First-principles data

Rb2NaRhBr6 [P-3m1] | DFT-PBEsol | me* 1.00 mₑ
Ag4Ga4Se3S5 [P1, #1] | PBEsol+D3 | me* 0.10 mₑ
GaAl2P2Sb [I-4m2] | DFT (LDA) (remark: doubtful) | me* 0.33 mₑ
Ga4Se3S [C2/m, #12] | r2SCAN+D3(BJ) (remark: doubtful) | me* 0.21 mₑ
CsAcCl4 [Fd-3m, #227] | DFT-PBEsol | me* 0.94 mₑ
Mg3Pb4Se7 [C2/m, #12] | DFT-r2SCAN | me* 0.24 mₑ
Cd2Al8As7PS2 [Pm] | DFT-r2SCAN | me* 0.34 mₑ
ScSe2 [P-1, #2], 2D sheet, layer count 2 | HISS+SOC (remark: doubtful) | me* 0.85 mₑ
LaInZnTeSe2 [Pm, #6] | mBJ | me* 0.44 mₑ
Cs2SnBr4I2 [I4/mmm, #139] | DFT-PBEsol | me* 0.28 mₑ
Zn6Se4TeS [C222] | DFT-PBEsol | me* 0.10 mₑ
Mg8Sn2Se5STe4 [Pm, #6] | DFT-r2SCAN (remark: doubtful) | me* 0.27 mₑ
RbCl2F [P4/mmm, #123] | DFT-HSE06 | me* 0.61 mₑ
NiO2 [R-3m, #166] | TASK | me* 1.08 mₑ
SnTaNbO6 [Cm, #8] | DFT (LDA) | me* 1.00 mₑ
SnZrBr6 [C2/m, #12] | rVV10 (remark: doubtful) | me* 1.44 mₑ